Computed values

[r2SCAN] orthorhombic Pr2S2Se [Pnma], temperature: 300, doping: 20: p-type N_v*K* at 300 K and a carrier density of 10²⁰ cm⁻³ = 1.2, peak thermoelectric power factor (PF) for holes at 300 K with a constant relaxation time of 10 fs = 5.8 μW/(cm K²), maximum p-type power factor along the best axis at 300 K (τ = 10 fs) = 7.5 μW/(cm K²), p-type PF_best/PF_worst at 300 K and the optimal doping for the best axis = 1.7
[r2SCAN] hexagonal scandium aluminum carbide (ScAl3C3) [P63/mmc], temperature: 300, doping: 20: p-type N_v*K* at 300 K and a carrier density of 10²⁰ cm⁻³ = 1.5, peak thermoelectric power factor (PF) for holes at 300 K with a constant relaxation time of 10 fs = 4.5 μW/(cm K²), maximum p-type power factor along the best axis at 300 K (τ = 10 fs) = 10.2 μW/(cm K²), p-type PF_best/PF_worst at 300 K and the optimal doping for the best axis = 6.3